crystal; case; functional; remark; ZPE(separated products) − ZPE(separated reactants) [eV]
Si(111) covered by 1 ML H (one per top Si atom); "etch step (*Si)SiF3 + HF(g) + H2O(g) → *SiH + H2O(g) + SiF4(g) (HF breaking the last Si-Si back bond, with H2O as the proton's relay; once the site has reacted with 2 HF), 1.15 nm² cell"; r2SCAN+rVV10; the product probably lies well above its usual form; 0.03